DFT results

compound & case & functional & remark & result \\
\hline
a-InGaZnO4 model prepared by cooling at 3 K/ps & O atom (bonded to 1 In, 2 Ga and 1 Zn at 1.84 to 2.43 Å), defect-free, quenched sample 4 & LAK on r2SCAN geometries & such values missed their lab check; a learned potential made the glass & ¹⁷O quadrupolar coupling constant C_Q 3.33 MHz \\
a-In–Ga–Zn–O with cation ratio In:Ga:Zn = 1:1:2 & O atom (bonded to 1 In, 1 Ga and 2 Zn; 3.98 Å from the defect) at interstitial H (charge +1; as a hydroxyl; nearest metals Zn at 2.4 Å, Zn at 2.6 Å, Zn at 2.9 Å, In at 2.9 Å and In at 3.4 Å) & LAK on r2SCAN geometries & such values missed their lab check; a learned potential made the glass; the sign means little, as η is near 1 & ¹⁷O quadrupolar coupling constant C_Q 3.40 MHz \\
amorphous In-Ga-Zn oxide (In:Ga:Zn = 2:1:2) & O atom (bonded to 2 In and 2 Zn; 2.90 Å from the defect) at an O vacancy holding one H (charge +1; as H on metal; the missing O was bonded to 3 In; nearest metals In at 2.1 Å, In at 2.1 Å, In at 2.6 Å, In at 3.3 Å and Zn at 3.5 Å) & LAK on r2SCAN geometries & such values missed their lab check; a learned potential made the glass & ¹⁷O quadrupolar coupling constant C_Q -1.83 MHz \\
amorphous ternary oxide containing indium and zinc in a mole ratio of 1 to 3 & O atom (bonded to 3 In and 1 Zn; 3.09 Å from the defect) at an O vacancy holding one H (charge -1; as H on metal; the missing O was bonded to 1 In and 3 Zn; nearest metals Zn at 2.0 Å, Zn at 2.1 Å, Zn at 2.4 Å, In at 2.5 Å and Zn at 3.1 Å) & r2SCAN & such values missed their lab check; a learned potential made the glass; it may ionize in a larger cell; metals trap two of the electrons, and in HSE06 such forms are almost never as stable as charge +1; includes a lasting rearrangement of the glass & ¹⁷O quadrupolar coupling constant C_Q 1.26 MHz; η (EFG) 0.54 \\
amorphous ternary oxide containing gallium and zinc in a mole ratio of 5 to 1 & O atom (of a hydroxyl; neighbours Ga at 1.89 Å (which has 5 O), Ga at 1.90 Å (5 O); H at 1.004 Å; 1.0 Å from the defect) at interstitial H (charge +1; as a hydroxyl; nearest metals Zn at 2.4 Å, Ga at 2.6 Å, Ga at 2.6 Å, Zn at 2.8 Å and Zn at 2.8 Å) & r2SCAN & such values missed their lab check; a learned potential made the glass; the sign means little, as η is near 1 & ¹⁷O quadrupolar coupling constant C_Q 5.46 MHz; η (EFG) 1 \\
a-Ga2O3 & O atom (bonded to 3 Ga; 3.55 Å from the defect) at interstitial H (charge +1; as a hydroxyl; nearest metals Ga at 2.4 Å, Ga at 2.5 Å, Ga at 2.5 Å, Ga at 2.7 Å and Ga at 2.8 Å) & r2SCAN & such values missed their lab check; a learned potential made the glass & ¹⁷O quadrupolar coupling constant C_Q 6.96 MHz; η (EFG) 0.14 \\
amorphous ternary oxide containing gallium and zinc in a mole ratio of 1 to 1 & O atom (bonded to 1 Ga and 2 Zn; 3.38 Å from the defect) at an O vacancy holding one H (charge -1; as H on metal; the missing O was bonded to 2 Ga and 1 Zn; nearest metals Ga at 1.9 Å, Zn at 1.9 Å, Ga at 2.4 Å, Zn at 3.2 Å and Ga at 3.3 Å) & r2SCAN & such values missed their lab check; a learned potential made the glass; metals trap two of the electrons, and in HSE06 such forms are almost never as stable as charge +1 & ¹⁷O quadrupolar coupling constant C_Q 5.57 MHz; η (EFG) 0.54 \\
a-In–Ga–Zn–O with cation ratio In:Ga:Zn = 4:2:3 & O atom (bonded to 1 In and 3 Zn; 2.84 Å from the defect) at an O vacancy holding one H (charge -1; as H on metal; the missing O was bonded to 1 In, 1 Ga and 1 Zn; nearest metals Ga at 1.4 Å, In at 1.8 Å, Zn at 2.2 Å, In at 3.2 Å and Zn at 3.3 Å) & r2SCAN & such values missed their lab check; a learned potential made the glass; it may ionize in a larger cell; metals trap two of the electrons, and in HSE06 such forms are almost never as stable as charge +1 & ¹⁷O quadrupolar coupling constant C_Q -1.46 MHz; η (EFG) 0.78 \\